Calculated properties

K2S2 (P63/mmc); r2SCAN+rVV10; mean Bader atomic volume of potassium 22.1 Å^3; mean Bader atomic volume of sulfur 35.6 Å^3
tetragonal CaCoGa (No. 129); r2SCAN; mean Bader atomic volume of calcium 15.4 Å^3; mean Bader atomic volume of cobalt 16.8 Å^3; mean Bader atomic volume of gallium 28.1 Å^3